Task: estimate the DFT-r2SCAN result for RhNi2Sn [P4/mmm].
Answer: DOS near E_F (about ±0.2 eV) 0.577 states/eV per atom, average v_F 2.991 10⁵ m/s, spin polarisation near the Fermi level -35.71 % and max. atomic spin moment m_s 0.491 Bohr magnetons

Q: What does DFT-r2SCAN give for Ga2NAs [P-4m2] (+3% shear strain between [110] and [001])?
A: The mean nearest-neighbour distance is 2.158 Å, the shortest Ga–neighbor distance in the first coordination shell is 2.023 Å and the d_max from Ga to its first coordination shell is 2.374 Å.

Q: What does DFT-PBEsol give for YScV2O8 [I-4m2]?
A: The low-frequency dielectric constant is 15.8.

Q: What does DD-r2SCANH give for Lu2BiSbO6 [R3]?
A: The calculated band gap E_g is 5.39 eV.

Q: What does r2SCAN+D3(BJ)+SOC give for LaYCu2Si2 [P-3m1]?
A: The DOS near E_F (about ±0.2 eV) is 0.316 states/eV per atom.

Task: estimate the DFT-r2SCAN result for B3 AlAs (-3% strain applied along the [110] axis).
Answer: calculated min. direct gap 2.517 eV
Experiment gives unstrained AlAs (zincblende, F-43m) a smallest direct gap of 3.0 eV.

Q: What does r2SCAN+rVV10 give for TiSTe [P-3m1] (remark: without LO-TO splitting)?
A: The highest phonon wavenumber at q = 0 (without LO–TO splitting) is 359 cm⁻¹.

Task: estimate the SevenNet-0 (machine-learned potential) result for Sc2Mn2Ni3Rh [Fmmm] (remark: doubtful: it relaxed to a cell whose proportions differ from the given one's by over 8%).
Answer: bulk modulus K 125 GPa

Q: What does DFT-r2SCAN give for AgAlSnTe4 [I-4] (remark: doubtful)?
A: The average high-frequency dielectric constant is 9.334, the average κ_L at 300 K is 2.239 W/m·K, the κ_lat ⊥ c at 300 K is 2.073 W/m·K, the κ_L,c(300 K) is 2.571 W/m·K, the average κ_L at 300 K (isotopically pure) is 2.263 W/m·K and the zero-frequency electronic refractive index (directional average) is 3.055.

Q: What does DFT-PBEsol give for Ga3AlP2Bi2 [Amm2]?
A: The mean atomic volume is 25.4 Å³ per atom.

Task: estimate the DFT-r2SCAN result for PdNi5 [P-6m2].
Answer: mass per unit volume 9.650 g/cm³, mean nearest-neighbour distance 2.454 Å, cell length a 2.550 Å, lattice parameter c 12.22 Å and average distance from the Pd site to its 12 nearest neighbors 2.605 Å

Q: What does PBEsol+SOC give for Ba2ScZrO6 [C2/m] (at the lattice parameters of Ba2YZrO6)?
A: The DOS near E_F (about ±0.2 eV) is 0.708 states/eV per atom.

Task: estimate the rSCAN result for MgLaSn [P4/nmm].
Answer: calculated band gap E_g 0.00 eV

Q: What does DFT-PBEsol give for Hf2CN [Pmmn]?
A: The λ is 0.348 and the mean free path of electrons at 300 K is 12.26 nm.

Q: What does SevenNet-0 (machine-learned potential) give for Hg4ZnS5 [I-4m2]?
A: The elastic tensor component C44 is 20.07 GPa, the Hill-averaged Poisson ratio is 0.375, the polycrystalline longitudinal sound velocity is 3.224 km s⁻¹, the polycrystalline shear wave velocity is 1.441 km s⁻¹ and the elastic-constant Debye temperature T_D is 164.2 K.

Q: What does DFT-HSE06 give for CdZn6O7 [R3m]?
A: The calculated band gap E_g is 1.65 eV.